According to WC, CuIrMo$_3$Ti$_3$ (space group #146) has a DOS within ~0.2 eV of E$_F$ of 0.787 states/eV per atom. At the TPSS level, ZrNa$_2$As$_2$ (space group #164) shows a DOS within ~0.2 eV of E$_F$ of 0.119 states/eV per atom. At the r2SCAN+rVV10 level, AgCo$_2$MnN (space group #123) shows a DOS within ~0.2 eV of E$_F$ of 0.540 states/eV per atom, a spin polarisation in the vicinity of the Fermi level of -62.02 % and a maximum local spin moment of 3.362 μ_B. According to rev-vdW-DF2, SnNi$_3$ (space group #139) (-3% biaxial strain in the (110) plane) has a DOS within ~0.2 eV of E$_F$ of 0.636 states/eV per atom and an average v$_F$ of 4.213 10⁵ m/s. According to AM05, GaCdPt$_2$ (space group #123) has a DOS within ~0.2 eV of E$_F$ of 0.310 states/eV per atom and an average v$_F$ of 7.751 10⁵ m/s. At the DFT-PBEsol level, Cu$_6$MoTi$_2$ (space group #191) shows a DOS within ~0.2 eV of E$_F$ of 0.409 states/eV per atom, a G$_{Hill}$ of 82.94 GPa, a Hill-averaged Young's modulus of 214.9 GPa, an elastic stiffness constant C$_{11}$ of 323.1 GPa, an elastic stiffness constant C$_{12}$ of 117.9 GPa and an elastic stiffness constant C$_{13}$ of 90.75 GPa. At the DFT-r2SCAN level, Ni$_2$In$_3$ (space group #71) shows a DOS within ~0.2 eV of E$_F$ of 0.334 states/eV per atom. At the DFT (LDA) level, Cu$_3$PS$_4$ (space group #215) shows a DOS within ~0.2 eV of E$_F$ of 0.163 states/eV per atom. At the DFT-PBEsol level, PdZr$_3$ (space group #223) shows a DOS within ~0.2 eV of E$_F$ of 1.227 states/eV per atom, a G$_{Hill}$ of 29.32 GPa, a Hill-averaged Young's modulus of 81.61 GPa, an elastic stiffness constant C$_{11}$ of 207.1 GPa, an elastic stiffness constant C$_{12}$ of 84.41 GPa and an elastic stiffness constant C$_{44}$ of 17.00 GPa. According to DFT-HSE06, NbMoTi$_2$C$_4$ (space group #99) has a DOS within ~0.2 eV of E$_F$ of 0.258 states/eV per atom. According to vdW-DF-C09, WYMgSrO$_6$ (space group #8) has a DOS within ~0.2 eV of E$_F$ of 0.522 states/eV per atom. At the DFT (LDA) level, SnAu$_4$Mg (space group #216) shows a DOS within ~0.2 eV of E$_F$ of 0.350 states/eV per atom, a G$_{Hill}$ of 32.51 GPa, a Hill-averaged Young's modulus of 90.28 GPa, an elastic stiffness constant C$_{11}$ of 159.2 GPa, an elastic stiffness constant C$_{12}$ of 123.0 GPa and an elastic stiffness constant C$_{44}$ of 48.15 GPa. At the DFT-PBEsol level, WTi$_2$Mg (space group #123) shows a DOS within ~0.2 eV of E$_F$ of 1.037 states/eV per atom, an average v$_F$ of 2.630 10⁵ m/s, a G$_{Hill}$ of 49.28 GPa, a Hill-averaged Young's modulus of 126.8 GPa, an elastic stiffness constant C$_{11}$ of 207.4 GPa and an elastic stiffness constant C$_{12}$ of 85.53 GPa. According to r2SCAN+SOC, Ag$_3$Pt (space group #221) (+1% uniaxial strain along [111]) has a DOS within ~0.2 eV of E$_F$ of 0.302 states/eV per atom, an average v$_F$ of 8.955 10⁵ m/s, a strain energy of 0.764 meV atom⁻¹ and a σ (uniaxial, tension positive) of 1.484 GPa. At the r2SCAN+D3(BJ)-ATM+SOC level, Nb3AuN (space group Pm-3m) shows a DOS within ~0.2 eV of E$_F$ of 0.820 states/eV per atom. At the DFT-r2SCAN level, Sn$_2$TaNb$_5$ (space group #115) shows a DOS within ~0.2 eV of E$_F$ of 1.148 states/eV per atom. According to DFT-HSE06, Cu$_3$MgB (space group #194) has a DOS within ~0.2 eV of E$_F$ of 0.143 states/eV per atom. At the DFT-HSE06 level, NiCuAl2 (space group I-4m2) shows a DOS within ~0.2 eV of E$_F$ of 0.263 states/eV per atom, an average v$_F$ of 8.839 10⁵ m/s, an elastic stiffness constant C$_{11}$ of 166.0 GPa, an elastic stiffness constant C$_{12}$ of 171.9 GPa, an elastic stiffness constant C$_{13}$ of 94.49 GPa and an elastic stiffness constant C$_{33}$ of 225.0 GPa. According to r2SCAN+SOC, MnP-type WP (-2% uniaxial strain along [100]) has a DOS within ~0.2 eV of E$_F$ of 0.380 states/eV per atom, a strain energy of 4.764 meV atom⁻¹ and a σ (uniaxial, tension positive) of -5.345 GPa. According to r2SCAN+D3(BJ), InCu$_3$Mg$_4$ (space group #123) has a DOS within ~0.2 eV of E$_F$ of 0.256 states/eV per atom. According to SCAN, Au$_4$LiY (space group #160) has a DOS within ~0.2 eV of E$_F$ of 0.483 states/eV per atom. According to rSCAN, LaNi2Si (space group R-3m) has a DOS within ~0.2 eV of E$_F$ of 0.625 states/eV per atom and an average v$_F$ of 4.535 10⁵ m/s. At the DFT-r2SCAN level, cubic Laves phase Co$_2$Zr shows a DOS within ~0.2 eV of E$_F$ of 1.217 states/eV per atom. According to BEEF-vdW, Sb$_2$CrO$_2$S$_3$ (space group #139) has a DOS within ~0.2 eV of E$_F$ of 0.619 states/eV per atom, a spin polarisation in the vicinity of the Fermi level of 31.31 % and a maximum local spin moment of 2.950 μ_B. At the DFT-r2SCAN level, NiMn$_2$Cr (space group #123) (remark: doubtful) shows a DOS within ~0.2 eV of E$_F$ of 0.515 states/eV per atom, an average v$_F$ of 3.699 10⁵ m/s, a spin polarisation in the vicinity of the Fermi level of -15.24 % and a maximum local spin moment of 3.770 μ_B. At the DFT-HSE06 level, VAu (space group P4/nmm) (on the lattice of TiAu) shows a DOS within ~0.2 eV of E$_F$ of 0.467 states/eV per atom, a spin polarisation in the vicinity of the Fermi level of -5.27 % and a maximum local spin moment of 1.754 μ_B. At the WC level, Nb$_3$VC$_2$N$_2$ (space group #156) shows a DOS within ~0.2 eV of E$_F$ of 0.603 states/eV per atom. At the BEEF-vdW level, Ti$_2$SiGe (space group #47) shows a DOS within ~0.2 eV of E$_F$ of 0.605 states/eV per atom, an average v$_F$ of 3.588 10⁵ m/s, a direction-averaged ω$_p$ of 4.681 eV and an orientationally averaged ρλ figure of merit of 11.49 10⁻¹⁶ Ω m². At the DFT-PBEsol level, Ru$_4$ZrMg (space group #216) (on the lattice of MgZrCo4) shows a DOS within ~0.2 eV of E$_F$ of 0.787 states/eV per atom. According to PBEsol+SOC, MgAgLa$_2$ (space group #38) (on the lattice of Sr2AgMg) has a DOS within ~0.2 eV of E$_F$ of 1.813 states/eV per atom. According to r2SCAN+D3(BJ), AgSrSi$_3$ (space group #107) (+2.4% biaxial strain in the (110) plane, other dimensions held) has a DOS within ~0.2 eV of E$_F$ of 0.220 states/eV per atom, a strain energy of 12.00 meV atom⁻¹ and a mean in-plane normal stress in the tension-positive convention of 3.916 GPa. According to DFT-r2SCAN, Al$_3$PtTa$_2$ (space group #166) has a DOS within ~0.2 eV of E$_F$ of 0.401 states/eV per atom.